According to HISS, phosphorus incorporated on the boron sublattice in Mg3BN3 (#123) (1 in every 8 substituted) (remark: doubtful) has a net spin moment of the cell of 2 μB.
According to GGA-PBEsol, a neutral lanthanum-on-calcium antisite defect in TaLaCa2O6 (#148) (30 atoms per supercell) (remark: doubtful: the moment doesn't fit the electron count, so bands are partly filled on this k-mesh) has a net spin moment of the cell of 0.668 μB and a largest spin moment on one atom of 0.146 μB.
According to LDA, neutral interstitial indium in AlInS3 (#194) (30 atoms per supercell) (remark: doubtful) has a net spin moment of the cell of 0.010 μB and a largest spin moment on one atom of 0.000 μB.
According to r²SCAN, Mg substituting for Mo in scheelite-type BaMoO4 (I41/a) (1 in 4) (remark: doubtful: this method may have relaxed the cell to another structure than the given one) has a net spin moment of the cell of 2 μB and a largest spin moment on one atom of 0.444 μB.
According to mTASK, bromine incorporated on the oxygen sublattice in 2H-NiBaO3 (#194) (8.33% Br doping) has a net spin moment of the cell of 1 μB and a largest spin moment on one atom of 0.892 μB.
At the r²SCAN level, nitrogen incorporated on the oxygen sublattice (next to 1 Fe and 3 Ti) in pseudobrookite-type Ti2FeO5 (1 in every 30 substituted) shows a net spin moment of the cell of 25 μB and a largest spin moment on one atom of 3.676 μB.
According to rVV10, tin incorporated on the bismuth sublattice (site 2 of 4) in α-BiI (6.25% Sn doping) (remark: doubtful: the moment doesn't fit the electron count, so bands are partly filled on this k-mesh) has a net spin moment of the cell of 0.777 μB and a largest spin moment on one atom of 0.170 μB.
At the r²SCAN level, manganese incorporated on the aluminum sublattice (site 1 of 2) in Al4SrO7 (#15) (1 in every 8 substituted) shows a net spin moment of the cell of 4 μB and a largest spin moment on one atom of 3.323 μB.
At the optPBE-vdW level, Pb substituting for Na (next to 3 F and 3 O) in Na2BSO4F3 (P-1) (1 in 8) shows a net spin moment of the cell of 1 μB and a largest spin moment on one atom of 0.335 μB.
According to AM05, tantalum incorporated on the hafnium sublattice in tetragonal HfSrO3 (25% Ta doping) (remark: doubtful) has a net spin moment of the cell of 0.209 μB and a largest spin moment on one atom of 0.113 μB.
According to rVV10, In substituting for Re in Nb2WReSe8 (Pmm2) (1 in 4) (remark: doubtful) has a net spin moment of the cell of 1.369 μB.
At the r2SCAN+D4 level, a neutral N-on-S antisite in Li9NS3 (Pm-3m) (52-atom cell) shows a net spin moment of the cell of 1 μB and a largest spin moment on one atom of 0.689 μB.
At the vdW-DF level, palladium incorporated on the nickel sublattice in wolframite WNiO4 (12.5% Pd doping) (remark: not the ground state) shows a net spin moment of the cell of 12 μB and a largest spin moment on one atom of 1.558 μB.
According to GGA-PBEsol, a neutral vacancy on the hydrogen sublattice in ZnCaPH (#166) (32 atoms per supercell) has a net spin moment of the cell of 1 μB and a largest spin moment on one atom of 0.106 μB.
At the GGA-PBEsol level, zinc incorporated on the nickel sublattice in AlNiPdRh (#216) (1 in every 8 substituted) (remark: doubtful) shows a net spin moment of the cell of 5.163 μB.
According to r²SCAN, oxygen incorporated on the fluorine sublattice (site 2 of 5) in AgBaF5 (#2) (1 in every 20 substituted) has a net spin moment of the cell of 1 μB and a largest spin moment on one atom of 0.871 μB.
At the rMS-RPBEl level, Al substituting for Ge in GeO2 (I-4) (1 in 12) shows a net spin moment of the cell of 1 μB and a largest spin moment on one atom of 0.395 μB.
At the r2SCAN+D4 level, a neutral vacancy on the cesium sublattice (4-fold site) in ZnCs4As2 (#166) (28 atoms per supercell) (remark: doubtful) shows a net spin moment of the cell of 0.250 μB and a largest spin moment on one atom of 0.016 μB.
At the PBEsol+D3(BJ) level, a neutral vacancy on the antimony sublattice (8-fold site) in Mg4RbSb3 (#123) (32 atoms per supercell) (remark: doubtful: the moment doesn't fit the electron count, so bands are partly filled on this k-mesh) shows a net spin moment of the cell of 0.860 μB and a largest spin moment on one atom of 0.031 μB.
According to GGA-PBEsol, selenium incorporated on the arsenic sublattice in NiCs2As2 (#15) (1 in every 12 substituted) has a net spin moment of the cell of 1 μB and a largest spin moment on one atom of 0.209 μB.
According to r²SCAN, oxygen incorporated on the fluorine sublattice in MnCaCs2F6 (#225) (1 in every 18 substituted) has a net spin moment of the cell of 14 μB and a largest spin moment on one atom of 4.446 μB.
According to r2SCAN+rVV10, manganese incorporated on the magnesium sublattice in layered hexagonal MoMgN2 (25% Mn doping) has a net spin moment of the cell of 5 μB and a largest spin moment on one atom of 4.200 μB.
At the GGA-PBEsol level, selenium incorporated on the bromine sublattice in SrKBr3 (#148) (4.17% Se doping) shows a net spin moment of the cell of 1 μB and a largest spin moment on one atom of 0.735 μB.
According to PBEsol+SOC, rhodium incorporated on the tungsten sublattice in tetragonal WO3 (#129) (1 in every 8 substituted) (remark: doubtful: the moment doesn't fit the electron count, so bands are partly filled on this k-mesh) has a net spin moment of the cell of 2.9 μB, a largest spin moment on one atom of 0.928 μB and a largest orbital moment on one atom, in size of 0.017 μB.